Simulation summary

When orthorhombic Na₂AgAuF₈ (Fmmm) is calculated with DFT-LDA (remark: doubtful: it includes the strain energy of another functional's geometry), the mixing energy relative to NaAgF₄ and NaAuF₄ in the I4/mcm structure is 1.194 meV atom⁻¹.